1. tetragonal PaCl4F (I4/m): r2SCAN+rVV10 mean Bader basin volume (Pa) 17.4 Å³, mean Bader basin volume (Cl) 33.1 Å³, mean Bader basin volume (F) 16.4 Å³
2. Cu2(PO4)F (C2/c): DFT-r2SCAN hole mass (at 21° from the normal to the ab plane) 8.8 m_e, hole mass (along b) 32 m_e, hole mass (at 6° from [10−1]) 41 m_e
3. cubic CuSn4S8 (F-43m): DFT-r2SCAN field gradient Vzz (Cu) 0.00 ×10²¹ V/m², field gradient Vzz (Sn) -1.04 ×10²¹ V/m², field gradient's asymmetry (Sn) 0.00
4. TiMo7 (R-3m): DFT-r2SCAN formation energy -0.08 eV/atom
5. Zr2CTe (R3m): DFT-r2SCAN mean Bader basin volume (Zr) 14.0 Å³, mean Bader basin volume (C) 15.9 Å³, mean Bader basin volume (Te) 28.9 Å³
6. orthorhombic CuMnCrO4 (Imma): r2SCAN+U shear modulus 66.5 GPa, Young's modulus 177 GPa, Poisson ratio 0.33, density 5.40 g/cm³, hydrostatic bulk modulus 176 GPa, universal anisotropy index 0.36
7. triclinic C7H9ClN4O4S (P-1): r2SCAN+rVV10 distance to the next valence band 0.00 eV
8. trigonal LaScAu2Ga2 (P-3m1): DFT-r2SCAN mean Bader basin volume (La) 23.2 Å³, mean Bader basin volume (Sc) 11.0 Å³, mean Bader basin volume (Au) 27.6 Å³, mean Bader basin volume (Ga) 18.4 Å³
9. orthorhombic Cu5Ge2 (Cmcm): DFT-r2SCAN mean Bader charge (Cu) 0.02 e, mean Bader charge (Ge) -0.04 e
10. rhombohedral Ac2SI2 (R-3m): r2SCAN+rVV10 mean Bader basin volume (Ac) 27.9 Å³, mean Bader basin volume (S) 29.8 Å³, mean Bader basin volume (I) 49.6 Å³
11. triclinic C10H16N2O8 (P-1): r2SCAN+rVV10 field gradient Vzz (N) 2.68 ×10²¹ V/m², field gradient's asymmetry (N) 0.15, quadrupole coupling size (N) 1.32 MHz, highest NQR line (N) 1.04 MHz
12. orthorhombic SrGa2Sn4 (Cmmm): DFT-r2SCAN reflectance (450 nm) 69 %, reflectance (550 nm) 70 %, reflectance (633 nm) 71 %, reflectance (650 nm) 71 %